First-principles data

Calculations on Ru3HfC (space group #221) ((110) plane strained biaxially by +1.6%, remaining dimensions unchanged) with r²SCAN yield a mean distance to the closest neighbouring atom of 2.214 Å, a shortest Hf–neighbor distance in the first coordination shell of 2.870 Å and a largest Hf–ligand distance in the first coordination shell of 2.916 Å.
Calculations on CaZn2Si2 (space group I4/mmm) (on the lattice of CaAu2Si2) with r²SCAN yield a mean distance to the closest neighbouring atom of 2.615 Å and a mean distance between the zinc site and the 4 closest atoms of 2.544 Å.
Calculations on CuBr3 (space group #166) (in the AgBr3 lattice) with r²SCAN yield a mean distance to the closest neighbouring atom of 2.712 Å and a mean distance between the copper site and the 6 closest atoms of 2.795 Å.
With HSE06+D3, we obtain for C7H4Br2O (space group #11) ((010) plane strained biaxially by +3%, remaining dimensions unchanged) a mean distance to the closest neighbouring atom of 1.260 Å, a shortest H–neighbor distance in the first coordination shell of 1.084 Å and a largest H–ligand distance in the first coordination shell of 1.084 Å.
With rVV10, we obtain for Pt2SnV2S10 (space group #8) (in the V2SnPt2Se10 lattice) a mean distance to the closest neighbouring atom of 2.441 Å and a mean distance between the sulfur site and the 3 closest atoms of 2.512 Å.
With r2SCAN+rVV10, we obtain for MoTiW2S8 (space group #156) ((0001) plane strained biaxially by +1.6%, remaining dimensions unchanged) a mean distance to the closest neighbouring atom of 2.425 Å, a shortest W–neighbor distance in the first coordination shell of 2.428 Å and a largest W–ligand distance in the first coordination shell of 2.429 Å.
Calculations on ZrPo (space group #194) (+1.5% strain along the [1-100] axis, no transverse cell relaxation) with r²SCAN yield a mean distance to the closest neighbouring atom of 3.030 Å, a shortest Zr–neighbor distance in the first coordination shell of 3.030 Å and a largest Zr–ligand distance in the first coordination shell of 3.035 Å.
Calculations on MgCaGe2P4 (space group #82) (in the CaMgSi2P4 lattice) with HSE yield a mean distance to the closest neighbouring atom of 2.366 Å and a mean distance between the germanium site and the 4 closest atoms of 2.277 Å.
With GGA-PBEsol, we obtain for GaCuClBr3 (space group #1) (remark: doubtful) a mean distance to the closest neighbouring atom of 2.295 Å.
Calculations on CuHg5Ag (space group #44) (in the AgAu5Cu lattice) with GGA-PBEsol yield a mean distance to the closest neighbouring atom of 2.767 Å and a mean distance between the mercury site and the 12 closest atoms of 2.851 Å.
With r²SCAN, we obtain for In4Ti5 (space group #139) (+4.5% shear, axes [100] and [001]) a mean distance to the closest neighbouring atom of 2.825 Å and a shortest In–neighbor distance in the first coordination shell of 2.866 Å.
With r²SCAN, we obtain for Ag6CaGe2 (space group #123) ((001) plane strained biaxially by +2%, remaining dimensions unchanged) a mean distance to the closest neighbouring atom of 2.740 Å, a shortest Ag–neighbor distance in the first coordination shell of 2.651 Å and a largest Ag–ligand distance in the first coordination shell of 3.310 Å.
With GGA-PBEsol, we obtain for TiErSi (space group #129) ((110) plane strained biaxially by +2.4%, remaining dimensions unchanged) a mean distance to the closest neighbouring atom of 2.766 Å, a shortest Si–neighbor distance in the first coordination shell of 2.681 Å and a largest Si–ligand distance in the first coordination shell of 3.345 Å.
Calculations on monoclinic zirconium oxide (-4.5% strain along the [001] axis, no transverse cell relaxation) with r²SCAN yield a mean distance to the closest neighbouring atom of 2.072 Å, a shortest O–neighbor distance in the first coordination shell of 2.044 Å and a largest O–ligand distance in the first coordination shell of 2.200 Å.
Calculations on TiMo3Se2Te6 (space group P3m1) (-1.5% biaxial strain in the (0001) plane, other dimensions held) with r2SCAN+rVV10 yield a mean distance to the closest neighbouring atom of 2.659 Å, a shortest Ti–neighbor distance in the first coordination shell of 2.519 Å and a largest Ti–ligand distance in the first coordination shell of 2.773 Å.
Calculations on Ir6VSc (space group #123) (+2.25% shear, axes [100] and [001]) with r²SCAN yield a mean distance to the closest neighbouring atom of 2.671 Å, a shortest Sc–neighbor distance in the first coordination shell of 2.747 Å and a largest Sc–ligand distance in the first coordination shell of 2.811 Å.